Crystal	Symmetry	Case	Method	Remark	Result	measured
monoclinic Cu4Na2S3	C2/m	P_{S}, 4i site at (0.03, 0, 0.77)	r2SCAN with HSE06 band edges	-	acceptor ionization energy (−1/0) 0.20 eV; acceptor level (−1/0) below Ec 0.58 eV	-
orthorhombic ordered InAs0.75P0.25(001) surface	Pmm2	terminated by In over AsP, from the bulk band edges	HSE	-	IP 4.62 eV	-
tetragonal Sn2HgMgAs4	I-4	Al_{Sn}, 2b position, fractional coordinates 0, 0, 0.5	r2SCAN+rVV10 with HSE06 band edges	-	acceptor ionization energy (−1/0) 0.01 eV; acceptor level (−1/0) below Ec 0.44 eV	-
rhombohedral CaBa2C6O6N6	R-3	H_{i}, at the defect's most favorable μ limit	r2SCAN with HSE06 band edges	-	defect formation energy at mid-gap 1.04 eV	-
MgCu2-type lanthanum dialuminide(100) surface	-	terminated by a half layer of Al over La	r²SCAN	-	perpendicular relaxation of the outermost aluminum atoms away from the slab's central plane -0.31 Å	-
orthorhombic In2BiS4(101) surface	Imma	terminated by In over In and 4 S	r2SCAN+rVV10	-	WF 5.18 eV	-
tetragonal Mn3Ge	I4/mmm	(101) surface, ending in Mn over Mn and Ge and, on the other side, ending in Mn over Ge	r²SCAN	-	surface energy γ̄ (mean of top and bottom surfaces) 1.75 J/m2; half the trace of the mean surface stress tensor (tensile positive) 0.6 N/m	-
Na3In2(PO4)3	C2/c	(100) surface, ending in O over 2 O, from the bulk band edges	r²SCAN	-	E_vac − E_CBM 3.82 eV	-
Cu2ZnSiSe4	Pmn21	Al on Zn's site, in the growth that favours it most	r2SCAN with HSE06 band edges	-	formation energy in the +1 charge state with the Fermi level at the valence band maximum 0.04 eV; formation energy in the 0 charge state with the Fermi level at the valence band maximum 1.69 eV; formation energy in the -1 charge state with the Fermi level at the valence band maximum 3.79 eV	-
β-germanium nitride	P6_3/m	-	r²SCAN	-	enthalpy of formation -0.16 eV per atom	Ge3N4 (phase not stated): formation enthalpy -65.3 kJ/mol (298 K)
Sr6YAl(BO3)6	R-3	La on Sr's site	r2SCAN with HSE06 band edges	further charges may be stable	ZPL position for hole capture by a center of charge -1 5.60 eV; reorganization energy for hole capture by the q = -1 defect 1.96 eV; avg. phonon energy (h⁺ capture at q = -1) 85 meV; lower bound on the Huang–Rhys factor S for hole capture in charge state -1 23.0; classical nonradiative hole-trapping barrier (defect charge -1 before capture) 1.69 eV; vertical emission energy for radiative hole capture by the -1 state 3.64 eV	-
zinc-blende CdS	F-43m	interstitial Ta	DD-RSH-CAM	further charges may be stable	double donor level (+1/+2) above Ev 2.19 eV; double donor level (+1/+2) below Ec 0.49 eV	-
RuAl0.733Hf0.267	Pm-3m	random substitutional alloy	r²SCAN	-	mean atomic volume 14.3 Å³/atom	-
tetragonal SnMgAg2S4	I-4	Sr_{Ag}, on the 2c site with fractional coordinates (0, 0.5, 0.25)	HSE	-	donor level (0/+1) above Ev 1.89 eV; donor ionization energy (0/+1) 0.04 eV	-
Nb6O	C2/m	(001) surface, ending in O over 2 Nb	r²SCAN	-	WF 4.29 eV	-
MgZn2BeO4	I-42m	(110) surface, ending in O over 2 Zn and, on the other side, ending in MgBeO2 over O	r²SCAN	-	surface energy γ̄ (mean of top and bottom surfaces) 1.30 J/m2; occupied surface-state energy relative to the VBM 0.33 eV; half the trace of the mean surface stress tensor (tensile positive) -0.4 N/m	-
Bi1.278In0.722Se3	R-3m	random alloy	r2SCAN+rVV10	-	enthalpy of formation -0.51 eV per atom	-
silicon-I	-	(Sb_{Si} + C_{i}) complex	HSE	-	total magnetisation (charge state +2) 1 μ_B; total magnetisation (charge state +1) 0 μ_B; total magnetisation (charge state 0) 1 μ_B; total magnetisation (charge state -1) 0 μ_B	-
monoclinic LiAuF4 (lithium tetrafluoroaurate)	C2/c	Eu_{Li}	r2SCAN with HSE06 band edges	-	number of unpaired electrons in the +2 charge state 6; number of unpaired electrons in the +1 charge state 7; number of unpaired electrons in the 0 charge state 8	-
baddeleyite-type hafnium oxide	-	(C_{O} + F_{i}) complex	HSE	C_O–F_i can rearrange into a lower defect	metastable triple acceptor level (−3/−2) above Ev 3.13 eV; metastable triple acceptor level (−3/−2) below Ec 2.56 eV	-
InSe3	P1	As on Se's site, site 1a at 0.98 0.73 0.35	r2SCAN+rVV10 with HSE06 band edges	further charges may be stable	number of unpaired electrons in the 0 charge state 1; number of unpaired electrons in the -1 charge state 0.00	-
orthorhombic PdZnSr2O5	Cmc2_1	Li_{Zn}	HSE	further charges may be stable	transition level (−1/+1) above Ev 0.76 eV; transition level (−1/+1) below Ec 1.15 eV	-
monoclinic Nb3Cs2O5Cl7(100) surface	C2/c	terminated by Cs over 3 Cl, from the bulk band edges	r2SCAN+rVV10	-	E_vac − E_CBM 3.92 eV	-
cubic RuVAs	F-43m	N_{As}, at the defect's most favorable μ limit	r2SCAN with HSE06 band edges	further charges may be stable	defect formation energy at mid-gap 5.50 eV	-